Simulation summary

We ran PBEsol ΔSCF on r²SCAN+rVV10 geometries on a surface Ru atom (bonded to 9 Ru, and to C of the adsorbate; 1.2 Å below the adsorbate-free surface's top heavy atom; one of 2 alike) beside intact adsorbed NiCp2 on Ru(0001), with a quarter layer of O in hcp hollows (2×2) (coverage 0.99 per nm²) (remark: its lab check passed, but had no case like this; partly dissociated, with a bond stretched by over 18%) and found that its Ru 3d5/2 core-level binding energy (CLBE, Fermi-level reference, aligned to one measured peak) is 279.61 eV and its ΔBE(Ru 3d5/2) vs. the substrate peak is -0.38 eV.